Simulation summary

| crystal | system | functional | remark | thermochemical threshold at 0 K [eV] |
|---|---|---|---|---|
| neutral loss of NH2 on electron ionization of gaseous TaF(NH2) (products: TaF⁺ + NH2 + 2 e⁻) | - | ωB97M-V//ωB97X-D3(BJ) | not checked against measurements; a ground state's spin is unsure | 12.24 |
| electron-induced loss of a singly charged oxygen cation from gas-phase TeOF leaving neutral TeF and 2 free electrons | - | r2SCAN-D4//ωB97X-D3(BJ) | not checked against measurements | 17.84 |
| gas-phase dissociative electron attachment e⁻ + ZrCl(NMe2) → ZrCl⁻ + NMe2 | - | ωB97M-V//ωB97X-D3(BJ) | not checked against measurements; a ground state's spin is unsure | 2.83 |
| e + PO2H → O + P(O)H+ + 2e (dissociative ionization, gas phase) | - | CCSD(T)//ωB97X-D3(BJ) | not checked against measurements | 16.10 |
| the gas-phase dissociative electron attachment e⁻ + InCpCl2 → InCpCl⁻ (rearranged) + Cl | - | PBE0-D3(BJ)//ωB97X-D3(BJ) | not checked against measurements | 0.64 |
| the gas-phase dissociative ionization e⁻ + Si2H5(NiPr2) → SiH3SiH2NCH(CH3)2 + iPr⁺ + 2 e⁻ | parent molecule: (diisopropylamino)disilane | ωB97M-V//ωB97X-D3(BJ) | not checked against measurements | 10.66 |
| dissociative electron attachment to gas-phase Mg(allyl) yielding allyl⁻ and Mg | - | PBE0-D3(BJ)//ωB97X-D3(BJ) | not checked against measurements | 0.24 |
| dissociative electron capture by gaseous ReO2(NH2) to give ReO(NH2)⁻ and atomic oxygen | - | B2GP-PLYP-D3(BJ)//ωB97X-D3(BJ) | not checked against measurements; a ground state's spin is unsure | 6.02 |
| gas-phase dissociative electron attachment e⁻ + Nb(NtBu)(NEt2) → Nb(NtBu) + NEt2⁻ | - | r2SCAN-D4//ωB97X-D3(BJ) | not checked against measurements; a ground state's spin is unsure | 2.56 |
| formation of the SH⁺/O⁻ ion pair in electron collisions with free S(O)H molecules | - | r2SCAN-D4//ωB97X-D3(BJ) | not checked against measurements | 13.26 |
| gas-phase dissociative electron attachment e⁻ + GaF3(NCMe) → GaF2(NCMe)⁻ (as loosely held pieces) + F | NCMe: acetonitrile | B2GP-PLYP-D3(BJ)//ωB97X-D3(BJ) | not checked against measurements | 2.86 |
| gas-phase dissociative ionization e⁻ + SiH3(dmp) → SiH2(dmp)⁺ + H + 2 e⁻ | dmp: 3-dimethylaminopropyl | r2SCAN-D4//ωB97X-D3(BJ) | not checked against measurements | 7.97 |
| the gas-phase dissociative electron attachment e⁻ + triazole → C2H2N3 (SMILES C1=NC=N[N]1) + H⁻ | parent molecule: 1,2,4-triazole | PBE0-D3(BJ)//ωB97X-D3(BJ) | not checked against measurements | 4.03 |
| gas-phase ion-pair formation e⁻ + SiMe3(NHMe) → SiMe2(NHMe)⁺ + CH3⁻ + e⁻ | - | B2GP-PLYP-D3(BJ)//ωB97X-D3(BJ) | not checked against measurements | 9.30 |
| formation of the GeFBr⁺/F⁻ ion pair in electron collisions with free GeF2Br molecules | - | ωB97M-V//ωB97X-D3(BJ) | not checked against measurements | 10.08 |
| the gas-phase ion-pair formation e⁻ + CdI2 → CdI⁺ + I⁻ + e⁻ | - | B2GP-PLYP-D3(BJ)//ωB97X-D3(BJ) | not checked against measurements | 8.04 |